Computed values

Within r²SCAN, a (01-11)-oriented surface of Lu2O2(CN2) in No. 164 is found to have a surface energy σ of 0.82 J/m2.
A (10-10)-oriented surface of Lu2In in No. 194 was studied in r²SCAN, where its surface energy σ equals 1.18 J/m2.
Within r²SCAN, a (01-12)-oriented surface of CaPb2RuO6 in No. 148 is found to have a surface energy σ of 0.64 J/m2.
A (114)-oriented surface of TaAs in No. 109 was studied in r²SCAN, where its surface energy σ equals 2.14 J/m2.